DFT results

Compound & Symmetry & System & Functional & Remark & Result \\
\hline
trigonal MoRbTeO6 & P312, #149 & - & DFT-HSE06 & - & calculated band gap 0.00 eV \\
triclinic PbMg3SrN4 & P1, #1 & Cm-type order, 36% pairs of dissimilar atoms & GW (G0W0 from r²SCAN) & doubtful: a label or description may not fit the structure that was computed & calculated band gap 1.26 eV \\
Sc5BiSe4 & Immm & +1% biaxial strain in the (001) plane & DFT-PBEsol & - & calculated band gap 0.00 eV \\
monoclinic Cd3Ag2Au4 & C2/m, #12 & - & DFT-PBEsol & - & lowest optical phonon at the zone centre (negative if imaginary) 18.43 cm⁻¹ \\
ZrIr7 & Fm-3m & - & DFT (LDA) & - & bulk modulus 358 GPa \\
monoclinic SnAlAuSe4 & C2, #5 & C2-type ordering & SevenNet-0 (machine-learned potential) & - & highest zone-centre vibration of the computed cell 319.3 cm⁻¹; energy relative to the I-4 order -5.468 meV/atom \\
tetragonal Mg4CsSbAs2 & P4/mmm, #123 & (100) biaxial strain, ε = -1% & DSH & - & calculated band gap 1.76 eV \\
tetragonal AlWGe & I4mm, #107 & - & DFT-r2SCAN & - & density of states within about 0.2 eV of the Fermi level 0.431 states/eV per atom; mean Fermi velocity 4.084 10⁵ m/s \\
monoclinic V3CrP4 & Pm, #6 & - & TM & - & calculated band gap 0.00 eV \\
rhombohedral LuOH & R-3m, #166 & - & GAM & - & electron effective mass 0.77 m_e \\
trigonal In3Au3Ni3Pd & P3m1, #156 & (0001) biaxial strain, ε = -2.4% & SOGGA11 & - & density of states within about 0.2 eV of the Fermi level 0.557 states/eV per atom; energy relative to the unstrained cell 13.77 meV/atom; mean in-plane stress, positive in tension -4.966 GPa \\
monoclinic Lu4PAsSb2 & P2/m, #10 & - & PET-OMAD-S (machine-learned potential) & - & formation energy -1.11 eV/atom \\
orthorhombic Cl & Cmce, #64 & - & evGW0@r²SCAN & - & calculated band gap 6.99 eV \\
tetragonal SnLaO2Br & I4mm, #107 & - & DFT-r2SCAN & - & electron effective mass 0.48 m_e \\
triclinic Zn3Mg3S5Se & P1, #1 & - & mBJ & - & calculated band gap 4.11 eV \\
orthorhombic Zn2Au & Immm, #71 & in the unit cell of AuAg2 & optB88-vdW & - & density of states within about 0.2 eV of the Fermi level 0.331 states/eV per atom \\
NbCoNi & Cmcm & - & HISS & - & lowest optical phonon at the zone centre (negative if imaginary) 129.7 cm⁻¹ \\
double perovskite WMnBa2O6 & - & - & DFT-r2SCAN & not the ground state & Poisson's ratio (Hill average) 0.296; longitudinal speed of sound in a polycrystal 5.525 km/s; transverse speed of sound in a polycrystal 2.972 km/s; elastic Debye temperature 411.3 K \\
CaCo2Ge2 & I4/mmm & on the lattice of GdCo2Ge2 & DFT-PBEsol & - & density of states within about 0.4 eV of the Fermi level 0.551 states/eV per atom \\
monoclinic Al2CuS3I & Cm, #8 & +3% strain applied along the [100] axis & PET-MAD-S 1.6 (machine-learned potential) & - & energy relative to the unstrained cell 4.695 meV/atom; uniaxial stress, positive in tension 2.254 GPa \\
CaSr3Pd & I4mm & on the lattice of BaSr3Pd & r²SCAN+SOC & - & density of states within about 0.2 eV of the Fermi level 0.736 states/eV per atom \\
cubic Heusler Mn3Ge & Fm-3m, #225 & - & PBEsol+DMFT & - & largest lasting moment of a d shell in the paramagnet 2.469 μB; largest instantaneous moment of a d shell 2.869 μB \\
cubic Ti2LaKO6 & Fm-3m, #225 & - & DFT-PBEsol & - & bulk modulus 193 GPa \\
hexagonal Ga2Ag3Sr & P6/mmm, #191 & - & DFT (LDA) & - & density of states within about 0.2 eV of the Fermi level 0.494 states/eV per atom \\
monoclinic Zr5HfC3N3 & Cm, #8 & (001) biaxial strain, ε = -3.6% & DFT (LDA) & - & density of states within about 0.4 eV of the Fermi level 0.301 states/eV per atom \\
trigonal ZrYSbO6 & P-31c, #163 & - & MACE-MPA-0 (machine-learned potential) & - & formation energy -2.82 eV/atom \\
orthorhombic LuLaS3 & Pnma, #62 & - & MACE-MPA-0+D3(BJ) (machine-learned potential) & - & volume 23.4 Å³/atom \\
hexagonal CuCsSe & P63/mmc, #194 & - & r²SCANh & - & calculated smallest direct gap 1.340 eV \\
L12 GaFe3 & - & uniaxial strain ∥ [110]: +2%, transverse dimensions constant & DFT-HSE06 & - & calculated band gap 0.00 eV \\
Zr2TiRh3 & Immm & +3% uniaxial strain along [001] & PET-OMat-S (machine-learned potential) & - & volume 17.5 Å³/atom \\
hexagonal BiSnK & P63mc, #186 & - & PET-MAD-S 1.6 (machine-learned potential) & - & bulk modulus 20 GPa \\
InAl7As8 & Pmm2 & - & TASK & - & calculated smallest direct gap 2.322 eV \\